First-principles data

[N12] Sr5AgZn4 (P4/mmm) (remark: doubtful: it includes the strain energy of another functional's geometry): E_form = -0.06 eV atom⁻¹
[r2SCAN meta-GGA] ordered W0.75Mo0.25STe, chlorine-for-sulfur substitution (site 2 of 2) in a sheet, site fraction 1/12 (remark: doubtful): work function = 3.95 eV
[HSE06 hybrid DFT] Ag2HgSiOTe3 (Cm): computed band gap = 1.06 eV
[EAM (force field)] PtAu3 intermetallic (R-3m, #166), (11-20) surface plane, film 5.7 angstroms in thickness: γ_surf = 0.73 J m⁻²
[DFT (PBEsol)] zirconium tungsten silicide ZrWSi, (001)-oriented slab, thickness ≈ 8 Å, indices referred to the ordered cell, Hf substituted for the outermost Zr: avg. NN distance r_NN = 2.583 angstrom, thickness t measured between outermost atomic centres = 6.439 angstrom, nearest-neighbour separation between a substitutional atom and the host film = 2.732 angstrom
[r2SCAN+rVV10] vanadium platinum germanide VPt7Ge2 (I4/mmm, #139), titanium-for-vanadium substitution, site fraction 1/5 (remark: doubtful: it includes the strain energy of another functional's geometry): substitution energy E_sub = -1.69 eV
[r2SCAN+D3(BJ)-ATM] ScCu5Ga7 intermetallic (C2, #5), neutral interstitial carbon, relative to the pure elements, supercell of 26 atoms (remark: doubtful: it includes the strain energy of another functional's geometry): formation energy = 2.85 eV
[HISS] Ag4CuZn5 intermetallic (P4/mmm, #123), (110) surface plane, film 4.2 angstroms in thickness (remark: doubtful): density of states N(E) averaged over approximately E_F ± 0.2 eV = 0.249 states/eV per atom
[PBEsol+DMFT] ordered W0.75Mo0.25S1.25Te0.75 (Cm, #8): maximum long-time d-shell magnetic moment in the paramagnetic phase = 0.044 μB, largest instantaneous d-shell magnetic moment = 1.739 μB
[DFT (PBEsol)] BaPdTe, (110) film, about 11 Å thick (on the ordered crystal's own axes): IP = 3.48 eV
[r2SCAN+SOC] Sc6AlSn intermetallic (P4/mmm, #123), cadmium-for-tin substitution, site fraction 1/4 (remark: doubtful: it includes the strain energy of another functional's geometry): substitution energy E_sub = 1.10 eV
[SCAN+rVV10] nickel gold arsenide NiAu3As8 (R-3, #148), neutral arsenic vacancy (next to 1 As, 2 Au and 1 Ni), relative to the pure elements, supercell of 24 atoms (remark: doubtful: it includes the strain energy of another functional's geometry): formation energy = 1.67 eV
[PBEsol+DMFT] manganese aluminum boride MAB phase, nitrogen-for-boron substitution, site fraction 1/10: maximum long-time d-shell magnetic moment in the paramagnetic phase = 1.554 μB, largest instantaneous d-shell magnetic moment = 2.448 μB
[HSE06 hybrid DFT] rubidium cadmium oxide Rb2CdO2 (Pbcn, #60), (001) surface plane, film 9.4 angstroms in thickness: computed band gap = 2.43 eV
[DFT (PBEsol)] RuCuAl3 (I4mm), neutral Al-on-Ru antisite, 25-atom cell, from the pure elements: formation energy = 2.40 eV
[HSE06 hybrid DFT] stannite Cu2HgGeS4, oxygen-for-sulfur substitution, site fraction 1/16: computed largest gap near E_F = 0.909 eV, computed HOMO-LUMO gap = 0.909 eV [observed: undoped Cu2HgGeS4 (high-temperature orthorhombic, Pmn21): band gap 1.6 eV]
[DFT-LDA] cesium scandium cadmium chloride CsScCdCl6 (P312, #149), (11-20) surface plane, film 13.3 angstroms in thickness (remark: doubtful: it includes the strain energy of another functional's geometry): γ_surf = 0.26 J m⁻²
[DFT (PBEsol)] Au2Cu2Sn3Bi intermetallic (P3m1, #156), (11-20) surface plane, film 8.6 angstroms in thickness (remark: doubtful): density of states N(E) averaged over approximately E_F ± 0.2 eV = 0.428 states/eV per atom
[HSE06 hybrid DFT] Nb2AlC MAX phase, gold-for-aluminum substitution, site fraction 1/8: density of states N(E) averaged over approximately E_F ± 0.4 eV = 0.333 states/eV per atom
[r2SCAN+D3(BJ)-ATM] strontium orthosilicate (Sr2SiO4) (Fddd, #70), (010) surface plane, film 5.1 angstroms in thickness: electron affinity = 2.04 eV
[r2SCAN meta-GGA] manganese iron silicide MnFeSi (P-62m, #189), (10-10) surface plane, film 21.8 angstroms in thickness: work function = 4.41 eV
[DFT (PBEsol)] ordered Cd0.875Hg0.125S (P3m1, #156), neutral antisite mercury on the cadmium sublattice (site 7 of 7), 48-atom supercell: computed largest gap near E_F = 0.587 eV, computed HOMO-LUMO gap = 0.587 eV
[r2SCAN+D3(BJ)] InGa5P4As2 (C222), Sn substituting for Ga (site 1 of 3), 1 in 10 (remark: doubtful): substitution energy E_sub = 1.77 eV
[HSE06+D3] BiSbTe3 (Pmn21, #31), two-dimensional (2D) nanosheet, 1 ML: computed band gap = 1.25 eV